DFT results

- trigonal MgSc₂Si₂O₈ [P3̄c1]: PBE mean atomic volume 13.3 Å³ per atom
- AlSb [F-43m], +3% biaxial strain in the (001) plane, other dimensions held: PBE m_e* 0.05 mₑ [experimental value: unstrained AlSb (zincblende, F-43m): electron mass = 0.39 m_e (X minimum)]
- tetragonal Zn₂CdHgTe₄ [P4̄2m]: PET-OMat-S (machine-learned potential) (remark: without LO-TO splitting) maximum zone-center phonon frequency (no LO-TO splitting) 161 cm^-1
- orthorhombic LiPt₄Au₂Cd [Pmmm], +1.2% (001) biaxial strain: PBE DOS near E_F (about ±0.2 eV) 0.488 states/eV per atom, ΔE vs. the undeformed cell 2.454 meV/atom, mean in-plane stress (negative in compression) 1.963 GPa
- tetragonal NbMoO₄ [I4̄m2]: BLYP DOS near E_F (about ±0.2 eV) 0.373 states/eV per atom, spin polarisation near the Fermi level 35.94 %, highest spin moment of any atom 2.029 μ_B
- hexagonal CuMgO₂ [P6̄m2]: PBE+D3(BJ) computed band gap 0.00 eV
- tetragonal AlB₃N₄ [P4̄m2], -3% (110) biaxial strain: GFN1-xTB (tight binding) harmonic mean of the directional hole effective masses 1.324 mₑ, ΔE vs. the undeformed cell 23.73 meV/atom, mean in-plane stress (negative in compression) -18.42 GPa
- GeBi₂Te₄, 2D slab: PBE wavenumber of the lowest-lying optical phonon at the Brillouin zone centre (negative if imaginary) 25.66 cm^-1